First-principles data

## amorphous In-Ga-Zn-O (In:Ga:Zn = 1:1:2), Zn atom (neighbours O at 1.89, 1.96, 2.00 and 2.11 Å; nearest metal Zn at 3.19 Å; 2.59 Å from the defect) at interstitial H (charge +1; as a hydroxyl; nearest metals Zn at 2.4 Å, Zn at 2.6 Å, Ga at 2.6 Å, In at 2.8 Å and Ga at 2.8 Å)
r2SCAN results
remark: such values missed their lab check; a learned potential made the glass
quadrupole coupling C_Q of ⁶⁷Zn: 22.2 MHz
field-gradient asymmetry η: 0.75

## amorphous In-Ga-Zn-O (In:Ga:Zn = 2:1:3), Zn atom (bonded to 4 O; 2.99 Å from the defect) at an O vacancy holding two H (charge +2; as one H on metal and a hydroxyl; the missing O was bonded to 3 In and 1 Zn; nearest metals In at 2.0 Å, Zn at 2.3 Å, In at 2.4 Å, In at 2.8 Å and Zn at 2.8 Å)
HSE06 on r2SCAN geometries results
remark: such values missed their lab check; a learned potential made the glass
quadrupole coupling C_Q of ⁶⁷Zn: 27.9 MHz

## amorphous indium-zinc oxide (1:2 In:Zn), Zn atom (bonded to 4 O at 1.92 to 2.02 Å), quenched, defect-free, sample ID 6
r2SCAN with semicore states results
remark: such values missed their lab check; a learned potential made the glass
quadrupole coupling C_Q of ⁶⁷Zn: -15.5 MHz

## amorphous In-Ga-Zn oxide (In:Ga:Zn = 1:2:1), Zn atom (bonded to 4 O; 2.10 Å from the defect) at an O vacancy with one H 3.3 Å away (charge -1; as H on metal; the missing O was bonded to 2 Ga and 1 Zn; the metals nearest to the vacant site are In at 1.5 Å, Ga at 1.8 Å, Zn at 2.1 Å, In at 3.2 Å and Ga at 3.3 Å)
LAK on r2SCAN geometries results
remark: such values missed their lab check; a learned potential made the glass; metals trap two of the electrons, and in HSE06 such forms are almost never as stable as charge +1
quadrupole coupling C_Q of ⁶⁷Zn: -34.4 MHz

## amorphous In-Ga-Zn-O (In:Ga:Zn = 5:1:6), Zn atom (bonded to 4 O; 3.20 Å from the defect) at an O vacancy holding two H (charge +2; as one H on metal and a hydroxyl; the missing O was bonded to 4 Zn; nearest metals Zn at 1.9 Å, Zn at 1.9 Å, Zn at 2.0 Å, Zn at 2.0 Å and Ga at 3.6 Å)
LAK on r2SCAN geometries results
remark: such values missed their lab check; a learned potential made the glass; the sign means little, as η is near 1
quadrupole coupling C_Q of ⁶⁷Zn: 11.5 MHz

## amorphous gallium-zinc oxide (1:5 Ga:Zn), Zn atom (bonded to 4 O; 2.90 Å from the defect) at interstitial H (charge +1; as a hydroxyl; nearest metals Zn at 2.4 Å, Zn at 2.4 Å, Zn at 2.5 Å, Zn at 2.6 Å and Zn at 2.8 Å)
r2SCAN results
remark: such values missed their lab check; a learned potential made the glass; includes a lasting rearrangement of the glass
quadrupole coupling C_Q of ⁶⁷Zn: 16.3 MHz
field-gradient asymmetry η: 0.67

## amorphous Ga-Zn oxide (Ga:Zn = 1:2), Zn atom (bonded to 4 O; 3.01 Å from the defect) at an O vacancy holding one H (charge -1; as H on metal; the missing O was bonded to 1 Ga and 3 Zn; nearest metals Zn at 1.7 Å, Ga at 1.9 Å, Zn at 1.9 Å, Zn at 2.0 Å and Zn at 3.5 Å)
r2SCAN results
remark: such values missed their lab check; a learned potential made the glass; it may ionize in a larger cell; metals trap two of the electrons, and in HSE06 such forms are almost never as stable as charge +1
quadrupole coupling C_Q of ⁶⁷Zn: 14.2 MHz
field-gradient asymmetry η: 0.17

## a-InGaZnO4 model prepared by cooling at 270 K/ps, Zn atom (with a share of the trapped electrons; neighbours O at 1.91 and 1.93 Å; nearest metal In at 2.61 Å; 1.48 Å from the defect) at an O vacancy with one H 3.6 Å away (charge -1; as H on metal; the missing O was bonded to 2 In and 1 Ga; the metals nearest to the vacant site are Zn at 1.5 Å, In at 1.9 Å, Zn at 2.1 Å, Zn at 2.6 Å and Ga at 3.0 Å)
LAK on r2SCAN geometries results
remark: such values missed their lab check; a learned potential made the glass; metals trap two of the electrons, and in HSE06 such forms are almost never as stable as charge +1; includes a lasting rearrangement of the glass
quadrupole coupling C_Q of ⁶⁷Zn: 44.3 MHz
field-gradient asymmetry η: 0.24